## SrRuTeO6 in P312
MACE-MPA-0+D3(BJ) (machine-learned potential) results
polycrystalline shear modulus in the Voigt-Reuss-Hill approximation: 38.57 GPa
isotropic Young's modulus in the Voigt–Reuss–Hill (VRH) scheme: 100.8 GPa
C11: 180.9 GPa
C12: 92.98 GPa
C13: 50.05 GPa
C33: 95.77 GPa

## Ti3Si4Ge2 in C2
PET-OMAD-S (machine-learned potential) results
polycrystalline shear modulus in the Voigt-Reuss-Hill approximation: 88.43 GPa
isotropic Young's modulus in the Voigt–Reuss–Hill (VRH) scheme: 216.7 GPa
Poisson's ratio (Voigt–Reuss–Hill average): 0.225
longitudinal sound velocity vl (polycrystalline): 6.950 km s⁻¹
polycrystalline shear wave velocity: 4.139 km s⁻¹
θD^el: 561.5 K

## SrCoSn2Ge in I4mm
PET-OMat-S (machine-learned potential) results
polycrystalline shear modulus in the Voigt-Reuss-Hill approximation: 31.25 GPa
isotropic Young's modulus in the Voigt–Reuss–Hill (VRH) scheme: 80.51 GPa
C11: 104.5 GPa
C12: 34.06 GPa
C13: 45.90 GPa
C33: 110.5 GPa

## C7H3F2As in P21/m
PET-MAD-S 1.6+D3(BJ) (machine-learned potential) results
remark: doubtful: it relaxed to a cell whose proportions differ from the given one's by over 8%
polycrystalline shear modulus in the Voigt-Reuss-Hill approximation: 3.67 GPa
isotropic Young's modulus in the Voigt–Reuss–Hill (VRH) scheme: 9.47 GPa
Poisson's ratio (Voigt–Reuss–Hill average): 0.290

## CoGe2V3 in P3m1
PET-OMat-S (machine-learned potential) results
polycrystalline shear modulus in the Voigt-Reuss-Hill approximation: 41.78 GPa
isotropic Young's modulus in the Voigt–Reuss–Hill (VRH) scheme: 115.6 GPa
C11: 232.8 GPa
C12: 162.7 GPa
C13: 102.5 GPa
C33: 288.0 GPa

## Al5Fe3 in P4/mmm
DFT-r2SCAN results
polycrystalline shear modulus in the Voigt-Reuss-Hill approximation: 120.3 GPa
isotropic Young's modulus in the Voigt–Reuss–Hill (VRH) scheme: 291.5 GPa
C11: 312.5 GPa
C12: 109.6 GPa
C13: 111.4 GPa
C33: 239.1 GPa

## Lu2MgSe6Si in R-3
SevenNet-l3i5 (machine-learned potential) results
polycrystalline shear modulus in the Voigt-Reuss-Hill approximation: 23.10 GPa
isotropic Young's modulus in the Voigt–Reuss–Hill (VRH) scheme: 59.94 GPa
C11: 73.09 GPa
C12: 31.97 GPa
C13: 36.35 GPa
C33: 91.79 GPa

## Co5MoTaW in Amm2
PET-OMat-S (machine-learned potential) results
polycrystalline shear modulus in the Voigt-Reuss-Hill approximation: 63.72 GPa
isotropic Young's modulus in the Voigt–Reuss–Hill (VRH) scheme: 175.4 GPa
Poisson's ratio (Voigt–Reuss–Hill average): 0.377
longitudinal sound velocity vl (polycrystalline): 5.087 km s⁻¹
polycrystalline shear wave velocity: 2.263 km s⁻¹
θD^el: 326.7 K

## PRe3 in I-4
SevenNet-l3i5 (machine-learned potential) results
polycrystalline shear modulus in the Voigt-Reuss-Hill approximation: 29.33 GPa
isotropic Young's modulus in the Voigt–Reuss–Hill (VRH) scheme: 84.82 GPa
C11: 342.5 GPa
C12: 219.3 GPa
C13: 234.1 GPa
C33: 304.6 GPa

## MoNb2V in P4/mmm
MACE-MPA-0 (machine-learned potential) results
polycrystalline shear modulus in the Voigt-Reuss-Hill approximation: 36.37 GPa
isotropic Young's modulus in the Voigt–Reuss–Hill (VRH) scheme: 102.5 GPa
C11: 334.2 GPa
C12: 107.8 GPa
C13: 115.2 GPa
C33: 346.9 GPa

## Hg2SSe3Zn2 in R3m
PET-MAD-S 1.6 (machine-learned potential) results
polycrystalline shear modulus in the Voigt-Reuss-Hill approximation: 19.71 GPa
isotropic Young's modulus in the Voigt–Reuss–Hill (VRH) scheme: 52.82 GPa
C11: 80.27 GPa
C12: 38.29 GPa
C13: 37.83 GPa
C33: 110.0 GPa

## YInS2 in R-3m
DFT-PBEsol results
polycrystalline shear modulus in the Voigt-Reuss-Hill approximation: 27.47 GPa
isotropic Young's modulus in the Voigt–Reuss–Hill (VRH) scheme: 69.23 GPa
C11: 85.80 GPa
C12: 23.06 GPa
C13: 30.86 GPa

## chalcopyrite CdGeAs2 in I-42d
DFT-PBEsol results
polycrystalline shear modulus in the Voigt-Reuss-Hill approximation: 28.99 GPa
isotropic Young's modulus in the Voigt–Reuss–Hill (VRH) scheme: 75.19 GPa
C11: 90.09 GPa
C12: 48.49 GPa
C13: 49.31 GPa
C33: 81.73 GPa
observed: shear modulus = 28 GPa, Young's modulus = 74 GPa, C11 = 94.5 GPa (chalcopyrite, single crystal, 290 K, ultrasonic wave velocity), C12 = 59.6 GPa (chalcopyrite, single crystal, 290 K, ultrasonic wave velocity), C13 = 59.6 GPa (single crystal), C33 = 86.6 GPa (single crystal)

## C6H28N6S6Si2 in P-1
MACE-MPA-0 (machine-learned potential) results
polycrystalline shear modulus in the Voigt-Reuss-Hill approximation: 5.73 GPa
isotropic Young's modulus in the Voigt–Reuss–Hill (VRH) scheme: 15.42 GPa
Poisson's ratio (Voigt–Reuss–Hill average): 0.346
longitudinal sound velocity vl (polycrystalline): 4.285 km s⁻¹
polycrystalline shear wave velocity: 2.079 km s⁻¹
θD^el: 309.9 K

## AsCd2Sb3Sn2 in C2
PET-MAD-S 1.6 (machine-learned potential) results
polycrystalline shear modulus in the Voigt-Reuss-Hill approximation: 19.24 GPa
isotropic Young's modulus in the Voigt–Reuss–Hill (VRH) scheme: 50.41 GPa
Poisson's ratio (Voigt–Reuss–Hill average): 0.310
longitudinal sound velocity vl (polycrystalline): 3.518 km s⁻¹
polycrystalline shear wave velocity: 1.845 km s⁻¹
θD^el: 191.2 K

## Fe5Si4W in P4/mmm
PET-OMat-S (machine-learned potential) results
polycrystalline shear modulus in the Voigt-Reuss-Hill approximation: 132.2 GPa
isotropic Young's modulus in the Voigt–Reuss–Hill (VRH) scheme: 336.4 GPa
C11: 449.9 GPa
C12: 142.8 GPa
C13: 151.1 GPa
C33: 430.4 GPa

## CCr2La2Si2 in I4/mmm
PET-OMat-S (machine-learned potential) results
polycrystalline shear modulus in the Voigt-Reuss-Hill approximation: 63.01 GPa
isotropic Young's modulus in the Voigt–Reuss–Hill (VRH) scheme: 146.3 GPa
C11: 209.8 GPa
C12: 52.78 GPa
C13: 34.23 GPa
C33: 73.67 GPa

## GeMgSe2 in Cmc21
PET-OMat-S (machine-learned potential) results
polycrystalline shear modulus in the Voigt-Reuss-Hill approximation: 8.01 GPa
isotropic Young's modulus in the Voigt–Reuss–Hill (VRH) scheme: 21.99 GPa
Poisson's ratio (Voigt–Reuss–Hill average): 0.373
longitudinal sound velocity vl (polycrystalline): 3.144 km s⁻¹
polycrystalline shear wave velocity: 1.415 km s⁻¹
θD^el: 159.5 K

## AgCo3Ni in Cm
EAM (force field) results
polycrystalline shear modulus in the Voigt-Reuss-Hill approximation: 37.51 GPa
isotropic Young's modulus in the Voigt–Reuss–Hill (VRH) scheme: 103.6 GPa
Poisson's ratio (Voigt–Reuss–Hill average): 0.381
longitudinal sound velocity vl (polycrystalline): 4.631 km s⁻¹
polycrystalline shear wave velocity: 2.029 km s⁻¹
θD^el: 293.8 K

## PtS2Se2Ti in P-3m1
rVV10 results
polycrystalline shear modulus in the Voigt-Reuss-Hill approximation: 23.59 GPa
isotropic Young's modulus in the Voigt–Reuss–Hill (VRH) scheme: 60.08 GPa
C11: 123.8 GPa
C12: 39.72 GPa
C13: 23.58 GPa
C33: 41.03 GPa

## Ca7O2Sb3 in I4/mmm, keeping the Ca7Bi3O2 lattice
MACE-MPA-0 (machine-learned potential) results
polycrystalline shear modulus in the Voigt-Reuss-Hill approximation: 27.56 GPa
isotropic Young's modulus in the Voigt–Reuss–Hill (VRH) scheme: 66.60 GPa
C11: 75.46 GPa
C12: 24.42 GPa
C13: 22.20 GPa
C33: 57.40 GPa

## B2CSe in I-42d
SevenNet-0 (machine-learned potential) results
polycrystalline shear modulus in the Voigt-Reuss-Hill approximation: 104.7 GPa
isotropic Young's modulus in the Voigt–Reuss–Hill (VRH) scheme: 261.0 GPa
C11: 255.7 GPa
C12: 110.2 GPa
C13: 130.6 GPa
C33: 298.6 GPa

## CdGe4O2S12Sr4Zn in P-4
MACE-MPA-0 (machine-learned potential) results
polycrystalline shear modulus in the Voigt-Reuss-Hill approximation: 20.01 GPa
isotropic Young's modulus in the Voigt–Reuss–Hill (VRH) scheme: 51.45 GPa
C11: 69.62 GPa
C12: 29.70 GPa
C13: 21.56 GPa
C33: 74.87 GPa

## SiSnV6 in Pm-3
SevenNet-0 (machine-learned potential) results
polycrystalline shear modulus in the Voigt-Reuss-Hill approximation: 52.77 GPa
isotropic Young's modulus in the Voigt–Reuss–Hill (VRH) scheme: 143.1 GPa
C11: 231.3 GPa
C12: 131.7 GPa
C44: 54.87 GPa
Poisson's ratio (Voigt–Reuss–Hill average): 0.355

## Cd2HgO3 in Imm2
DFT-PBEsol results
polycrystalline shear modulus in the Voigt-Reuss-Hill approximation: 10.76 GPa
isotropic Young's modulus in the Voigt–Reuss–Hill (VRH) scheme: 31.17 GPa
Poisson's ratio (Voigt–Reuss–Hill average): 0.449
longitudinal sound velocity vl (polycrystalline): 3.854 km s⁻¹
polycrystalline shear wave velocity: 1.173 km s⁻¹
θD^el: 155.5 K

## AgAlGeSe4 in I-4
DFT-r2SCAN results
polycrystalline shear modulus in the Voigt-Reuss-Hill approximation: 18.64 GPa
isotropic Young's modulus in the Voigt–Reuss–Hill (VRH) scheme: 47.75 GPa
C11: 52.90 GPa
C12: 21.55 GPa
C13: 32.09 GPa

## AsCdP in C2
PET-MAD-S 1.6 (machine-learned potential) results
remark: doubtful: it relaxed to a cell whose proportions differ from the given one's by over 8%
polycrystalline shear modulus in the Voigt-Reuss-Hill approximation: 11.95 GPa
isotropic Young's modulus in the Voigt–Reuss–Hill (VRH) scheme: 32.21 GPa
Poisson's ratio (Voigt–Reuss–Hill average): 0.348
longitudinal sound velocity vl (polycrystalline): 3.035 km s⁻¹
polycrystalline shear wave velocity: 1.467 km s⁻¹
θD^el: 175.8 K

## AgNi8 in I4/mmm
EAM (force field) results
polycrystalline shear modulus in the Voigt-Reuss-Hill approximation: 64.31 GPa
isotropic Young's modulus in the Voigt–Reuss–Hill (VRH) scheme: 168.3 GPa
C11: 243.2 GPa
C12: 70.25 GPa
C13: 123.0 GPa
C33: 200.6 GPa

## BeHg3S2Se2 in R3m
DFT-r2SCAN results
polycrystalline shear modulus in the Voigt-Reuss-Hill approximation: 15.94 GPa
isotropic Young's modulus in the Voigt–Reuss–Hill (VRH) scheme: 43.79 GPa
C11: 73.87 GPa
C12: 42.71 GPa
C13: 45.46 GPa
C33: 117.2 GPa

## Ag4Cd2GeSe4SiTe4 in C2
MACE-MPA-0 (machine-learned potential) results
polycrystalline shear modulus in the Voigt-Reuss-Hill approximation: 11.08 GPa
isotropic Young's modulus in the Voigt–Reuss–Hill (VRH) scheme: 30.08 GPa
Poisson's ratio (Voigt–Reuss–Hill average): 0.358
longitudinal sound velocity vl (polycrystalline): 3.026 km s⁻¹
polycrystalline shear wave velocity: 1.424 km s⁻¹
θD^el: 153.4 K

## HgIn2S4 in I-4
SevenNet-0+D3(BJ) (machine-learned potential) results
polycrystalline shear modulus in the Voigt-Reuss-Hill approximation: 12.69 GPa
isotropic Young's modulus in the Voigt–Reuss–Hill (VRH) scheme: 33.66 GPa
C11: 38.82 GPa
C12: 27.81 GPa
C13: 28.17 GPa
C33: 45.78 GPa

## Co3Ge4Pt in C2/m
SevenNet-0 (machine-learned potential) results
polycrystalline shear modulus in the Voigt-Reuss-Hill approximation: 36.37 GPa
isotropic Young's modulus in the Voigt–Reuss–Hill (VRH) scheme: 101.0 GPa
Poisson's ratio (Voigt–Reuss–Hill average): 0.389
longitudinal sound velocity vl (polycrystalline): 4.519 km s⁻¹
polycrystalline shear wave velocity: 1.927 km s⁻¹
θD^el: 268.8 K